{"formula": "CsInWO₄BrCl", "sg": "P1̄", "xc": "HSE06", "computed least direct gap [eV]": 4.75, "computed band gap with spin-orbit coupling [eV]": 4.63, "density [g/cm³]": 4.61, "energy above competing phases [meV/atom]": 46}
{"formula": "Y3Ir5Cu", "sg": "P-3m1", "xc": "r²SCAN", "formation energy [eV/atom]": -0.79}
{"formula": "K₄RuF₆", "sg": "R3̄c", "xc": "HSE06", "computed least direct gap [eV]": 3.99}
{"formula": "Li₂Cu₉NiGa₄S₁₆", "sg": "P4̄2m", "xc": "r²SCAN", "shear modulus [GPa]": 25, "Young's modulus [GPa]": 67}
{"formula": "In₄C₆Te₅", "sg": "R3m", "xc": "r²SCAN+rVV10", "computed band gap [eV]": 0.00}
{"formula": "Mg2IrAg", "sg": "Fm-3m", "xc": "HSE06, intrinsic part, bands filled at 300 K", "spin Hall conductivity in HSE06 [ħ/e S/cm]": 976, "spin Hall conductivity in HSE06 with the spin along its own flow [ħ/e S/cm]": 0}
{"formula": "W₃Re₂C₂N", "sg": "P6̄m2", "xc": "PBEsol", "magnetic moment [μB/atom]": 0.00}
{"formula": "Cs₂W₃Mo₃Te₆", "sg": "P6̄", "xc": "r²SCAN+rVV10", "density [g/cm³]": 7.58, "energy above competing phases [meV/atom]": -2, "cohesive energy [eV/atom]": 4.78}
{"formula": "tantalum pentoxide", "sg": "C2/m", "case": "temperature: 300", "xc": "r²SCAN", "lattice thermal conductivity in its best direction at 300 K by the Boltzmann equation in r2SCAN [W/(m K)]": 17.56, "mean lattice thermal conductivity with one isotope of each element at 300 K by the Boltzmann equation in r2SCAN [W/(m K)]": 11.06, "share of the heat-carrying phonons' scattering that is by four-phonon collisions at 300 K by the Boltzmann equation in r2SCAN [%]": 11.3, "free path beyond which half of the heat is carried at 300 K by the Boltzmann equation in r2SCAN [nm]": 16.3, "lattice thermal conductivity along a at 300 K by the Boltzmann equation in r2SCAN [W/(m K)]": 6.47, "lattice thermal conductivity along b at 300 K by the Boltzmann equation in r2SCAN [W/(m K)]": 9.14, "experiment": "Ta2O5 (phase not stated): thermal conductivity 0.12 W/(m K) (cross-plane, 0.5-2.0 um sputtered film on silicon)"}
{"formula": "Cu₂CdSiO₄(101) surface", "sg": "I4̄2m", "xc": "r²SCAN", "surface energy [J/m2]": 0.66}
{"formula": "Zn₂Ni₃O₈", "sg": "P4₃32", "xc": "r²SCAN+U", "bulk modulus [GPa]": 169}
{"formula": "Mg₄VO₅", "sg": "R3̄m", "case": "temperature: 300", "xc": "Boltzmann equation in PET-OMat, on a structure that the potential relaxed and DFT didn't", "mean lattice thermal conductivity at 300 K by the Boltzmann equation in a learned potential [W/(m K)]": 20.35, "lattice thermal conductivity in its best direction at 300 K by the Boltzmann equation in a learned potential [W/(m K)]": 22.74, "lattice thermal conductivity in its worst direction at 300 K by the Boltzmann equation in a learned potential [W/(m K)]": 15.58, "ratio of the best direction's lattice thermal conductivity to the worst's at 300 K by the Boltzmann equation in a learned potential": 1.46, "mean lattice thermal conductivity with one isotope of each element at 300 K by the Boltzmann equation in a learned potential [W/(m K)]": 21.64, "mean width of the phonons, as a share of their frequency, at 300 K by the Boltzmann equation in a learned potential [%]": 0.96}